First-principles data

ordered Zn0.2Cd0.8Se (R3m); GGA-PBEsol; elastic-constant Debye temperature TD: 193.7 K
KAlSi (P-6m2); GAM; elastic-constant Debye temperature TD: 387.3 K
RuPdGaAl (F-43m); GGA-PBEsol; elastic-constant Debye temperature TD: 391.2 K
Au2MgSiO4 (C2/m); GGA-PBEsol; elastic-constant Debye temperature TD: 398.9 K
CoNiAl2 (Pmc21); GGA-PBEsol; elastic-constant Debye temperature TD: 388.0 K
Zr3Pb (Cmcm); r²SCAN; elastic-constant Debye temperature TD: 239.2 K
CdZn4S3Te2 (R3m); GGA-PBEsol; elastic-constant Debye temperature TD: 254.9 K
Ba2SrZrAl2O9 (P-3m1); MACE-MPA-0 (machine-learned potential); elastic-constant Debye temperature TD: 495.7 K
La3YSc2Se3S3 (Cm); GGA-PBEsol; elastic-constant Debye temperature TD: 318.7 K
MgAg2TiSe4 (I-4); r²SCAN; elastic-constant Debye temperature TD: 170.8 K
B4NP2As (Pmm2); PET-OMAD-S (machine-learned potential); elastic-constant Debye temperature TD: 842.6 K
LuSc2F9 (R-3); PET-MAD-S 1.6 (machine-learned potential); elastic-constant Debye temperature TD: 427.5 K
Mg2CdZnSe4 (I-42m); HSE; elastic-constant Debye temperature TD: 238.7 K
ordered Ge0.75Si0.25O2 (P2/m); r²SCAN; elastic-constant Debye temperature TD: 848.6 K
NaBeP (P-6m2); GGA-PBEsol; elastic-constant Debye temperature TD: 530.1 K
Sc3Se2Te2 (C2/m); GGA-PBEsol; elastic-constant Debye temperature TD: 286.2 K
RbCdP (P63/mmc); PBEsol+D3(BJ); elastic-constant Debye temperature TD: 250.9 K
Pt3Cd (P-6m2); GGA-PBEsol; elastic-constant Debye temperature TD: 244.5 K
YNiSi (P-6m2); r²SCAN (remark: doubtful: it relaxed to a cell whose proportions differ from the given one's by over 8%); elastic-constant Debye temperature TD: 368.4 K
K3Tl2InO6 (C2/m); GGA-PBEsol; elastic-constant Debye temperature TD: 325.9 K
TiRh5 (Cmmm); HSE; elastic-constant Debye temperature TD: 499.7 K
Mn2OsSi (F-43m); GGA-PBEsol (remark: not the ground state); elastic-constant Debye temperature TD: 502.2 K
CsRbCa2P2 (P4mm); GGA-PBEsol; elastic-constant Debye temperature TD: 205.5 K
Al3BN2P2 (P-4m2); GGA-PBEsol; elastic-constant Debye temperature TD: 792.3 K
Zr2CO (R3m); GGA-PBEsol; elastic-constant Debye temperature TD: 591.8 K
MgRuGa (I4mm); HISS; elastic-constant Debye temperature TD: 414.9 K
ZrNiCuAl (P-3m1); EAM (force field); elastic-constant Debye temperature TD: 263.4 K
SbNO (I212121); r²SCAN; elastic-constant Debye temperature TD: 200.8 K
RbAuF6 (R-3); BEEF-vdW; elastic-constant Debye temperature TD: 165.2 K
BeAg2GeS4 (I-4); GGA-PBEsol; elastic-constant Debye temperature TD: 285.8 K
ordered Li3As0.5Sb0.5 (P-6m2); GGA-PBEsol; elastic-constant Debye temperature TD: 389.7 K
Mg2TiTaN4 (P2/m); GGA-PBEsol; elastic-constant Debye temperature TD: 739.7 K